First-principles data

## rhombohedral Y4Rh2Au (R-3m)
BEEF-vdW results
remark: doubtful: it includes the strain energy of another functional's geometry
ΔHf: -0.70 eV atom⁻¹

## hexagonal Nb2Mo3N5 (P-6m2)
HSEsol results
D(E) averaged from about 0.4 eV below to about 0.4 eV above EF: 0.352 states/eV per atom

## L12 Ni3Fe(311) slab, slab thickness = 5.3 Å
DFT (PBEsol) results
D(E) averaged from about 0.2 eV below to about 0.2 eV above EF: 1.118 states/eV per atom
electron spin polarization in an energy window around EF: -70.96 %
largest atomic spin magnetic moment: 3.053 μB

## orthorhombic BaMg2S3(010) slab (Immm), slab thickness = 7.7 Å
DFT (PBEsol) results
calculated smallest direct gap: 1.398 eV

## trigonal K3ScTa2O9 (P-3m1), Zr-on-Ta substitution, 1 of 6 replaced
r2SCAN meta-GGA results
D(E) averaged from about 0.4 eV below to about 0.4 eV above EF: 0.625 states/eV per atom

## V2GaC (P63/mmc), (10-10) surface, 5.0 Å film
rev-vdW-DF2 results
work function Φ: 4.58 eV

## tetragonal AuGeP2 (I-42d)
DFT (PBEsol) results
single-crystal elastic constant C33: 111.4 GPa
single-crystal elastic constant C44: 20.23 GPa
Poisson's ratio νH in the Hill approximation: 0.413

## tetragonal ordered Hf0.8Ti0.2N(110) slab (I4/m), slab thickness = 19.9 Å
DFT (PBEsol) results
D(E) averaged from about 0.2 eV below to about 0.2 eV above EF: 0.413 states/eV per atom

## corundum V2O3 (R-3c)
HSE06 hybrid DFT results
largest atomic spin magnetic moment: 1.639 μB
expt.: ordered moment = 1.2 μB (for V)

## tetragonal V2MoAu(100) slab (P4/nmm), slab thickness = 9.2 Å
r²SCAN+SOC results
D(E) averaged from about 0.2 eV below to about 0.2 eV above EF: 0.902 states/eV per atom

## orthorhombic BaSn2O3 (Pca2_1), neutral missing O atom (site 3 of 3), 24-atom supercell, referenced to the pure elements
DFT (PBEsol) results
formation enthalpy: 3.94 eV

## monoclinic AuSn3 (C2), neutral Au self-interstitial, 32-atom supercell
HISS results
D(E) averaged from about 0.4 eV below to about 0.4 eV above EF: 0.348 states/eV per atom

## L12 AgCu3 (Pm-3m), (111) surface, 6.4 Å film
DFT (PBEsol) results
remark: doubtful: the k-mesh, or the interpolation on it, may be too coarse
D(E) averaged from about 0.2 eV below to about 0.2 eV above EF: 0.583 states/eV per atom

## triclinic Mo2OsTe4 (P-1)
DFT (PBEsol) results
average volume per atom: 24.7 Å^3/atom

## tetragonal Mg8Bi(101) slab (I4/mmm), slab thickness = 12.1 Å
HSEsol+SOC results
work function Φ: 3.53 eV

## cubic Nb6RuIn (Pm-3), Cu-on-Ru substitution, 1 of 4 replaced
vdW-DF-cx results
remark: doubtful: it includes the strain energy of another functional's geometry
energy of substitution: 1.47 eV

## cubic InP (F-43m), Be-on-In substitution, 1 of 16 replaced
vdW-DF3-opt1 results
remark: doubtful
energy of substitution: 0.44 eV

## cubic NbO (Pm-3m), Ba-on-Nb substitution, 1 of 12 replaced
DFT-LDA results
D(E) averaged from about 0.4 eV below to about 0.4 eV above EF: 0.386 states/eV per atom

## InGaSe2 (Pmma), Hg substituting for In, 1 in 8
HSE06+D3(BJ) results
remark: doubtful
total magnetization of the cell: 0.500 μB
largest atomic spin magnetic moment: 0.060 μB

## CdI2-type SiS2 (P-3m1)
HSE06+D3(BJ) results
calculated width of the largest electronic gap close to EF: 2.245 eV
calculated gap between the highest occupied and lowest unoccupied levels: 2.245 eV

## hexagonal TiIr3(10-11) slab (P6_3/mmc), slab thickness = 9.6 Å
r²SCAN+SOC results
specific surface energy: 3.02 J/m2

## monoclinic KRuPb2O6 (P2_1/c)
MACE-MPA-0 (machine-learned potential) results
remark: doubtful
Hill-averaged shear modulus GH: 25.20 GPa
VRH-averaged elastic modulus E: 65.00 GPa
Poisson's ratio νH in the Hill approximation: 0.289
polycrystalline longitudinal elastic wave velocity vl: 3.501 km/s
speed of sound (shear waves, polycrystal): 1.906 km/s
θD from elastic constants: 253.5 K

## 4H-SiC, Cl-on-C substitution (site 1 of 2), 1 of 16 replaced
r2SCAN meta-GGA results
unit-cell parameter a: 3.120 Å
lattice constant c: 10.21 Å
average distance from the impurity site to the 4 nearest atoms: 2.377 Å
volume change per atom: 4.166 %

## ZnTa2O6 (P42/mnm), (001) surface, 13.7 Å film
DFT (PBEsol) results
specific surface energy: 2.06 J/m2